First-principles data

Within HSE06, intermetallic BaAg$_2$ (P6/mmm) is found to have a density of states within about 0.2 eV of the Fermi level of 0.393 states/eV per atom, a mean Fermi velocity of 6.150 10⁵ m/s, a shear modulus (Hill average) of 14.77 GPa, a Young's modulus (Hill average) of 38.25 GPa, an elastic constant C11 of 59.70 GPa and an elastic constant C12 of 32.29 GPa. ScHfNbO6 (P-31c) was studied in HSE06, where its computed smallest direct gap equals 4.901 eV. Within revTPSS, intermetallic Nb$_2$Ru (I4/mmm) is found to have a computed band gap of 0.00 eV. Within rVV10, Hf3S2SeTe3 (R3) is found to have a lattice constant a of 6.672 Å, a lattice constant c of 19.30 Å, a density of 7.106 g/cm³ and a mean distance to the nearest neighbour of 2.696 Å. AuBaSi$_2$P$_3$ (P2$_1$/m) was studied in AM05, where its formation energy equals -0.50 eV per atom. 1T-VSe$_2$ ([0001] axis strained uniaxially by -1%) was studied in r2SCAN+D3(BJ), where its computed band gap equals 0.00 eV. RbAuTeSe2 (C2/c) was studied in PBEsol (remark: doubtful), where its mean electronic relative permittivity equals 10.79 and its long-wavelength refractive index (mean over directions) equals 3.285. Within r2SCAN, Cs2SrCdCl6 (Fm-3m) (+1.6% biaxial strain in the (110) plane, other dimensions held) (remark: without LO-TO splitting) is found to have a highest zone-center phonon frequency of 269 cm⁻¹. Within r2SCAN+SOC, barium thallium oxide (Ba$_2$Tl$_2$O$_5$) (Ima2) (-2.4% equibiaxial strain in (001)) is found to have an energy relative to the unstrained cell of 9.693 meV/atom and a mean in-plane stress, positive in tension of -3.605 GPa. Sc$_2$SiSe (P4/mmm) was studied in MS-B86bl, where its density of states within about 0.2 eV of the Fermi level equals 0.221 states/eV per atom and its mean Fermi velocity equals 4.892 10⁵ m/s. intermetallic TiNbNi$_2$Zn$_2$ (P-3m1) was studied in AM05, where its formation energy equals -0.30 eV per atom. Within r2SCAN, lanthanum silver molybdenum oxide (LaAgMo$_2$O$_8$) (I-4) (+3% equibiaxial strain in (001)) is found to have a strain normal to the (001) plane of -2.765 %. Within PBEsol, intermetallic Ir$_5$Pt$_3$ (P4/mmm) (under 5 GPa pressure) is found to have a density of states within about 0.2 eV of the Fermi level of 1.224 states/eV per atom. Within PBEsol, YScV2O8 (I-4) is found to have a volume of 11.0 Å³ per atom. Al4NAs3 (Amm2) (+2% biaxial strain in the (010) plane) was studied in PBEsol (remark: doubtful: the average over energy may be far from the value at the Fermi level itself, and can even change the other way), where its density of states within about 0.2 eV of the Fermi level equals 0.139 states/eV per atom. Within HSE06, CoZrGe$_2$Si$_2$ (R3m) is found to have a volume of 16.1 Å³ per atom.